When a freestanding 1.78-nm-thick (0001)-oriented thin film of Re (rhenium) in P6₃/mmc (at 300 K, for charge transport in the [112̄0] direction in a slab of 8 atomic planes) is calculated with RPBE on rescaled r²SCAN geometries (remark: not checked against measurements), the ballistic conductance per width is 23.2 G₀/nm, the ballistic conductance per cross-sectional area is 0.998 ×10¹⁵ S/m², the ratio to the bulk's ballistic conductance per area is 0.906 and the ratio to the bulk's conductivity (at the same constant relaxation time) is 0.987.
We ran PBEsol on rescaled r²SCAN geometries on a freestanding 0.66-nm-thick (112)-oriented thin film of NbP (niobium phosphide) in I4₁md (thickness: 6 atomic layers, non-equivalent faces, top termination: Nb, top-side adsorbate: H (ordered, 3.4 atoms/nm²), T = 300 K, J ∥ [111̄]) (remark: not checked against measurements) and found that its ballistic conductance per width (Fermi level shifted by -0.2 eV) is 1.99 G₀/nm, its ballistic conductance per width (Fermi level shifted by -0.1 eV) is 2.28 G₀/nm, its ballistic conductance per width (Fermi level shifted by +0.1 eV) is 2.74 G₀/nm and its ballistic conductance per width (Fermi level shifted by +0.2 eV) is 2.32 G₀/nm.
When a freestanding 1.4-nm-thick (111)-oriented thin film of Ni (nickel) in Fm3̄m (at 300 K, for charge transport in the [12̄1] direction in a slab of 7 atomic planes) is calculated with RPBE on rescaled PBEsol geometries (remark: not checked against measurements), the ballistic conductance per width (Fermi level shifted by -0.2 eV) is 26.5 G₀/nm, the ballistic conductance per width (Fermi level shifted by -0.1 eV) is 26.4 G₀/nm, the ballistic conductance per width (Fermi level shifted by +0.1 eV) is 28.0 G₀/nm and the ballistic conductance per width (Fermi level shifted by +0.2 eV) is 25.6 G₀/nm.
We ran RPBE on rescaled r²SCAN geometries on a freestanding 2.83-nm-thick (001)-oriented thin film of Os₂Al₃ in I4/mmm (20-atomic-layer slab, both surfaces Al-terminated, unrelaxed spacing of 1.26 Å to the subsurface Os layer, T = 300 K, transport along [110]) (remark: not checked against measurements) and found that its ballistic conductance per width is 19.4 G₀/nm, its ballistic conductance per cross-sectional area is 0.524 ×10¹⁵ S/m², its ratio to the bulk's ballistic conductance per area is 0.941 and its ratio to the bulk's conductivity (at the same constant relaxation time) is 1.01.